Simulation summary

* gas-phase dissociative electron attachment e⁻ + 4-FC6H4NH2 → C6H4F⁻ (SMILES Fc1cc[c]cc1) + NH2, parent molecule: 4-fluoroaniline: r2SCAN-D4//ωB97X-D3(BJ) (remark: not checked against measurements) thermodynamic energy threshold E_thr at 0 K 3.09 eV
* gas-phase dissociative electron attachment e⁻ + Hf(vinyl)(OMe)3 → Hf(OMe)3⁻ + C2H3: B2GP-PLYP-D3(BJ)//ωB97X-D3(BJ) (remark: not checked against measurements) thermodynamic energy threshold E_thr at 0 K 3.41 eV
* gas-phase dissociative electron attachment e⁻ + AlMe2(SMe) → AlMe2 + SMe⁻: ωB97M-V//ωB97X-D3(BJ) (remark: not checked against measurements) thermodynamic energy threshold E_thr at 0 K 2.21 eV
* gas-phase dissociative electron attachment e⁻ + SnH(OMe)2 → Sn(OMe)2 + H⁻: PBE0-D3(BJ)//ωB97X-D3(BJ) (remark: not checked against measurements) thermodynamic energy threshold E_thr at 0 K 0.34 eV